{"formula": "Ga8N7P", "sg": "Cm", "case": "neutral N vacancy (site 2 of 5), 32-atom cell, from the pure elements", "xc": "r2SCAN+rVV10", "defect formation enthalpy ΔH_f [eV]": 3.1}
{"formula": "UMoB₄", "sg": "Cmmm", "case": "substitutional Ta impurity at the U site (Ta_{U}), 1 in 4", "xc": "LDA", "remark": "doubtful", "total magnetic moment per cell [μB]": 0.000}
{"formula": "tetragonal zircon BiVO4", "sg": "I41/amd", "case": "Gd substituting for Bi, 1 in 6", "xc": "PBEsol", "substitutional energy [eV]": -6.3}
{"formula": "Co₂PdNi", "sg": "I4̄m2", "case": "(100) surface plane, 5.4 Å film", "xc": "HSE06", "calculated band gap [eV]": 0.0}
{"formula": "ZrNCl", "case": "substitutional O impurity at the N site (O_{N}) in a sheet, 1 in 8", "xc": "PBEsol", "calculated maximum gap around the Fermi energy [eV]": 2.064, "calculated ε(lowest unoccupied) − ε(highest occupied) [eV]": 0.000}
{"formula": "Cr3Si4", "sg": "I4/mmm", "case": "(110) surface, 8.5 Å film", "xc": "PBEsol", "WF [eV]": 4.5}
{"formula": "Sr4ZnCdGe4O2S12", "sg": "P-4", "xc": "SevenNet-0 (machine-learned potential)", "bulk modulus K [GPa]": 39}
{"formula": "YTi2Ir2", "sg": "I4/mmm", "case": "(100) surface, 8.4 Å film", "xc": "r2SCAN+SOC", "density of states within about 0.2 eV of the Fermi energy [states/eV per atom]": 1.153}
{"formula": "Ag₂CdP₂S₆", "sg": "C2/c", "case": "2D sheet, 1 layer", "xc": "rVV10", "conduction band minimum below the vacuum level [eV]": 4.4}
{"formula": "Ca₂Ag₆Zn", "sg": "P3̄m1", "case": "substitutional Cu impurity at the Ag site (Cu_{Ag}), 1 in 18", "xc": "HSE06", "remark": "doubtful: it includes the strain energy of another functional's geometry", "substitutional energy [eV]": 0.3}
{"formula": "CaCdPb", "sg": "P6̄2m", "xc": "r²SCAN", "density of states within about 0.2 eV of the Fermi energy [states/eV per atom]": 0.166}
{"formula": "Ca3Cu2Zn2Sb4", "sg": "P-3m1", "case": "Li substituting for Zn, 1 in 6", "xc": "SevenNet-l3i5 (machine-learned potential)", "substitutional energy [eV]": -0.8}